First-principles data

We ran r2SCAN on r2SCAN+rVV10 geometries on an F atom (bonded to Si of the surface; F-surface Si 1.60 Å; one of 2 alike) of reacted ClF3 (split into Cl (on Ge) and 3 × F (on Si)) on clean, dimerized Si0.5Ge0.5(100) with p(2x2) dimer buckling (coverage 0.82 per nm²) (remark: one random arrangement of the alloy; other products may be lower) and found that its ground-state q_Bader(F) is -0.85 e, its final-state Bader charge of F, including the core-hole charge is -0.05 e, its Bader electrons gained by the adsorbate upon core-hole creation (overestimates the charge transfer) is 0.15 and its spread of the F 1s initial-state shifts across like atoms (highest minus lowest) is 0.15 eV. When tetragonal (P42/nmc) HfO2 with Y on 12.5% of the cation sites and compensating vacancies on 3.12% of the O sites (clamped to the polar phase's (001) plane at 0% biaxial strain, in its own lowest orientation, one quasi-random Hf28Y4O62 cell) is calculated with GGA-PBEsol (remark: the same calculation in r2SCAN+rVV10 missed its lab check; the tetragonal cell is distorted, and is tetragonal only on average), the total energy difference with respect to the Pca2_1 ferroelectric film is 7.7 meV per formula unit. When Ga vacancy near the pseudomorphic In0.5Ga0.5As/InP(001) interface (5.2 Å into the In0.5Ga0.5As from interface 1, at a site bonded to 4 As) is calculated with HSE (remark: one site in one model; a metastable level; a broken-symmetry spin state; this method missed its lab check), the ε_vert(-1→-2) − E_VBM(In0.5Ga0.5As) is 0.37 eV, the reorganisation energy released in charge state -2 after vertical charge transition from -1 is 0.14 eV, the ε_vert(-2→-1) − E_VBM(In0.5Ga0.5As) is 0.12 eV, the reorganisation energy released in charge state -1 after vertical charge transition from -2 is 0.11 eV and the mass-weighted distortion ΔQ (-1/-2) is 3.3 amu^½ Å. We ran LAK on r2SCAN geometries on an O atom (bonded to 1 Ga and 2 Zn; 3.25 Å from the defect) at interstitial H (charge -1; as H on metal; nearest metals Ga at 1.6 Å, Zn at 2.1 Å, Zn at 2.8 Å, Ga at 2.9 Å and Zn at 3.5 Å) in amorphous GaZnO_x (Ga/Zn = 2/1) (remark: such values missed their lab check; a learned potential made the glass; usually not the lowest form at this charge; includes a lasting rearrangement of the glass) and found that its ¹⁷O QCC (C_Q) is 5.34 MHz. We ran r2SCAN+rVV10 on (Na, In)-codoped w-ZnO with Na on 4.17% and In on 4.17% of cation sites (stress-free, one quasi-random Zn44Na2In2O48 cell, uniform polarization reversal through the layered hexagonal structure) and found that its mean anion displacement relative to the cations is 1.237 Å and its effective charge per anion over the polarization reversal path is -2.00 e. We ran r2SCAN+rVV10 on the reaction Si-O + HBr → Si-Br + H-O of one molecule with one Si-O bond in a-SiOCN (11 at.% H, Si40O40N18C10H14 supercell) (at one 1.67 Å bond picked for a low product, with the attacked Si bonded to 3 O and 1 C, and the leaving O to 2 Si at an angle of 153° to the bond, with the molecule beside it, before it reacts) (remark: the glass is a bond-switching model) and found that its distance of the departing oxygen atom from the attacked silicon atom is 1.67 Å, its distance of the molecule's bromine atom from the attacked silicon atom is 4.23 Å, its interatomic distance between the reacting molecule's Br and the migrating H is 1.44 Å and its distance between the leaving-group oxygen and the transferring hydrogen is 3.72 Å. We ran transition-state theory on r2SCAN+rVV10 with PBEsol's prefactor on Ir/Ir(111), single adatom at an A-type step with alternating Ir and Ni edge atoms (remark: this method missed its lab check on barriers; the adatom is metastable, as it's lower once it enters or rearranges the surface; the slab's magnetism may be an artefact; the added element's arrangement is assumed; the prefactor is assumed, and may be tenfold off) and found that its kex,down per path (T = 25 °C) is 5.4e+08 s⁻¹, its kex,down per path (T = 100 °C) is 3.1e+09 s⁻¹, its kex,down per path (T = 250 °C) is 2.2e+10 s⁻¹ and its kex,down per path (T = 400 °C) is 6.7e+10 s⁻¹. When the model's 6 O atoms bonded to two Al and one Ga in the amorphous Al2O3 in a stack of amorphous Al2O3 on amorphous InGa3Zn2O8 is calculated with PBEsol on HSE06 geometries (remark: atoms' shifts narrowly missed their lab check; one small model of the interface), the ⟨ΔEB⟩ of O 1s (initial state, zero at the mean line inside the amorphous Al2O3) is 0.50 eV, the minimum initial-state O 1s core-level shift relative to the mean line inside the amorphous Al2O3 is -0.07 eV and the maximum initial-state O 1s core-level shift relative to the mean line inside the amorphous Al2O3 is 1.02 eV. When a vacancy of Sn in rutile SnO2 in P42/mnm (net spin 2 μB at charge -2 and 1 μB at charge -3) is calculated with HSE (remark: one charge is never the lowest (negative U); the carrier changes its orbital on the way; such barriers missed their lab check, and real ones can be far lower), the Eb,n (classical, CC diagram, q = -2 before capture) is 0.08 eV, the activation barrier for capture of an electron at charge -2, Marcus model is 0.05 eV and the non-radiative hole-capture barrier by Marcus theory, starting from charge state -3 is 0.23 eV. When R3m InGaZnO4 with Nb substituted for 4% of the Ga atoms (4.9×10²⁰ cm⁻³) (crystal with Ga and Zn in separate layers, periodic array of neutral dopants, at the undoped r2SCAN lattice, site symmetry m, no spin-orbit coupling) is calculated with r²SCAN (remark: the same calculation in HSE06 missed its lab check), the electron Drude effective mass is 0.422 m₀ and the ħω_p is 1.79 eV. When substitutional nitrogen (N_O) with additional fluorine near the a-HfO2/a-In2O3 heterointerface (0.6 Å into the amorphous In2O3 from interface 1) is calculated with HSE (remark: one site in one model; includes a wider rearrangement of the stack; an unsure charge correction; the defect moves or rebonds away from this site; its depth differs with its charge; not checked against measurements), the Eb(F) at EF = EV of a-In2O3 (vs. free F atom, Eb > 0 means bound) is 2.08 eV, the F binding energy with EF at midgap of a-In2O3 (free-atom reference, positive = bound) is 3.10 eV and the E_bind of F (isolated-atom reference, positive = stable against loss of the atom), EF at the amorphous In2O3 CBM is 4.11 eV. When Al on C's site next to a vacancy of C in C in Fd-3m (net spin 1 μB at charge -2 and 0 μB at charge -3) is calculated with HSE (remark: an unsure charge correction), the (2-/3-) level relative to the valence band maximum is 3.69 eV and the (2-/3-) level's depth below the conduction band minimum is 1.60 eV.